DFT results

crystal	space group	case	method	remark	formation energy from the elements [eV per atom]
trigonal MoSn$_2$S$_4$Se$_2$	No. 164	-	r²SCAN+rVV10	-	-0.48
tetragonal Ti$_2$Ta$_2$N$_3$	No. 139	-	r2SCAN	-	-1.48
Cu3In4Sn	P4mm	-	PET-OMat-S (machine-learned potential)	-	0.09
orthorhombic Rb$_2$I$_3$BrF$_2$	No. 63	Amm2 ordering, 50% unlike pairs	SOGGA	doubtful: it includes the strain energy of another functional's geometry	-1.46
cubic Cu$_7$In	No. 225	-	r²SCAN+SOC	-	0.04
orthorhombic Ti$_2$NbMoSi$_4$	No. 47	-	RPA@r²SCAN	-	-0.35
ScNbCN	P-6m2	-	PBEsol	-	-1.20
AgZn5	F-43m	-	PBEsol+D3(BJ)	doubtful: it includes the strain energy of another functional's geometry	0.04
monoclinic Co$_2$Pt$_4$Ni$_3$	No. 12	-	PET-OMat-S (machine-learned potential)	-	-0.06
tetragonal Ti$_2$Ge	No. 140	-	PET-OMat-S (machine-learned potential)	-	-0.56
monoclinic Ba$_2$CaMgCd$_2$P$_2$As$_2$	No. 8	-	HSE06	-	-0.95
trigonal Hg$_4$Zn$_2$S$_3$Te$_3$	No. 156	-	r2SCAN	-	-0.37